DFT results

PW91 run on orthorhombic GeSi2O6 [C222, no. 21], at 6 GPa finished: average electron effective mass = 0.56 mₑ
r2SCAN meta-GGA run on monoclinic Ga4Al2PAs5 [Cm, no. 8], +3% biaxial strain in the (100) plane finished: average electron effective mass = 0.09 mₑ
DFT (PBEsol) run on monoclinic CdSnO3 [C2/m, no. 12] finished: average electron effective mass = 0.12 mₑ
PBE+rVV10L run on tetragonal PbTi2SnO6 [P4/mmm, no. 123] (remark: doubtful) finished: average electron effective mass = 0.66 mₑ
r2SCAN meta-GGA run on thenardite (Na2SO4) finished: average electron effective mass = 0.52 mₑ
DFT (PBEsol) run on Al3AsSb2 [P3m1], -3% biaxial strain in the (10-10) plane (remark: doubtful: the gap is so narrow that the bands may be inverted) finished: average electron effective mass = 0.12 mₑ
r2SCAN meta-GGA run on InGaSe2, sheet, -1.5% biaxial strain in its plane finished: average electron effective mass = 0.18 mₑ
DFT (PBEsol) run on Nb2O5 [Pbam], +1% uniaxial strain along [010], other dimensions held (remark: doubtful: two programs disagree under PBEsol) finished: average electron effective mass = 1.01 mₑ; vs measured: unstrained Nb2O5 (phase not stated): electron mass 3 m_e (density-of-states)
DFT (PBEsol) run on orthorhombic Na4Au2SbAs [Amm2, no. 38], +1.5% biaxial strain in the (100) plane, other dimensions held (remark: doubtful) finished: average electron effective mass = 0.13 mₑ
PBE+D3(BJ) run on monoclinic In2SeS [Pm, no. 6], +1.2% biaxial strain in the (001) plane (remark: doubtful: the gap is so narrow that the bands may be inverted) finished: average electron effective mass = 0.07 mₑ
DFT (PBE) run on B6N5P [R3] finished: average electron effective mass = 0.41 mₑ
vdW-DF-cx run on α-PbO [P4/nmm] finished: average electron effective mass = 0.29 mₑ
WC run on monoclinic NaLiAl2O4 [Pc, no. 7] finished: average electron effective mass = 0.44 mₑ
vdW-DF-cx run on monoclinic Cd4Se3Te [Cm, no. 8], +3.38% shear strain between [010] and [100] (remark: doubtful: the gap is so narrow that the bands may be inverted) finished: average electron effective mass = 0.04 mₑ
DFT (PBE) run on monoclinic Al6AsP2Sb3 [Cm, no. 8], +1.6% uniaxial strain along [001] finished: average electron effective mass = 0.12 mₑ
DFT (PBE) run on SrBi2SnO6 [R32] finished: average electron effective mass = 0.63 mₑ
PBE+D3(BJ) run on β-InSe finished: average electron effective mass = 0.07 mₑ; vs measured: InSe (phase not stated): electron mass 0.143 m_e
DFT (PBEsol) run on monoclinic Cd4S2SeTe [Cm, no. 8] finished: average electron effective mass = 0.07 mₑ
DFT (PBEsol) run on Zr2N2O [I4/mmm] (remark: doubtful) finished: average electron effective mass = 0.32 mₑ
DFT-LDA run on In6Se5S, sheet finished: average electron effective mass = 0.18 mₑ
r2SCAN+D3(BJ) run on tetragonal LiBGeO4 [I-4, no. 82], +2.4% biaxial strain in the (001) plane finished: average electron effective mass = 0.58 mₑ
DFT (PBEsol) run on orthorhombic SiO2 [Ima2, no. 46] finished: average electron effective mass = 0.60 mₑ; vs measured: SiO2 (amorphous): electron mass 0.5 m_e (film, tunnelling effective mass, thermally grown thin oxide, Fowler-Nordheim tunnelling)
DFT (PBEsol) run on ferruccite (NaBF4) [Cmcm], +2.4% shear strain between [010] and [001] finished: average electron effective mass = 0.64 mₑ
SCAN run on Mo2S3Se, ultrathin sheet, -1.5% uniaxial strain along a shortest lattice vector finished: average electron effective mass = 0.47 mₑ